Ba6MgAg (I4/mmm) / HSE06 / mean density of states in a window of roughly ±0.2 eV centred on EF 1.148 states/eV per atom / isotropic shear modulus μ (Hill approximation) 7.69 GPa / polycrystalline Young's modulus (Hill) 18.71 GPa / elastic tensor component C11 19.55 GPa / elastic tensor component C12 7.64 GPa / elastic tensor component C13 6.88 GPa
SrYMg₄Pt₂ (Amm2) / PBEsol / mean density of states in a window of roughly ±0.2 eV centred on EF 0.574 states/eV per atom
WV₂Se₄Te₂ (P3m1), spin polarisation off / rev-vdW-DF2 / mean density of states in a window of roughly ±0.2 eV centred on EF 0.966 states/eV per atom / total energy referenced to the ferromagnetically initialised calculation 53.21 meV per V atom
CoNi₃GeSi₃ (R3), (0001) biaxial strain, ε = +3% / r2SCAN+rVV10 / mean density of states in a window of roughly ±0.2 eV centred on EF 0.313 states/eV per atom / strain energy 18.24 meV/atom / average in-plane stress (σxx + σyy)/2 (tensile > 0) 8.093 GPa
VRu₃ (P6₃/mmc), [0001]–[112̄0] shear strain: +5.4% / WC / mean density of states in a window of roughly ±0.2 eV centred on EF 1.305 states/eV per atom
Pd₂AuTe₆ (P3̄1m), (0001) biaxial strain, ε = -2.4% / r2SCAN+rVV10 (remark: doubtful) / mean density of states in a window of roughly ±0.2 eV centred on EF 0.494 states/eV per atom
Zr₄PSe₅ (C2/m), (001) in-plane biaxial strain of +2.4%, no out-of-plane cell relaxation / r2SCAN (remark: doubtful) / mean density of states in a window of roughly ±0.2 eV centred on EF 0.365 states/eV per atom
Cu₂SnTe₃ (Imm2), (010) biaxial strain, ε = +1% / TM / mean density of states in a window of roughly ±0.2 eV centred on EF 0.122 states/eV per atom
CoIrNi2Si4 (Pmm2) / r2SCAN / mean density of states in a window of roughly ±0.2 eV centred on EF 0.246 states/eV per atom / spin polarisation near the Fermi level -18.52 % / maximum atom-resolved spin moment 0.485 Bohr magnetons
In₂PSb (P4̄m2), at 1.5 GPa / r2SCAN (remark: doubtful) / mean density of states in a window of roughly ±0.2 eV centred on EF 0.364 states/eV per atom
AuCu (Pm3̄m), (001) biaxial strain, ε = -2.4% / r2SCAN+D3(BJ) / mean density of states in a window of roughly ±0.2 eV centred on EF 0.289 states/eV per atom / average Fermi velocity 11.06 10⁵ m/s
Au (R3̄m) / HSE03+SOC / mean density of states in a window of roughly ±0.2 eV centred on EF 0.259 states/eV per atom / average Fermi velocity 13.78 10⁵ m/s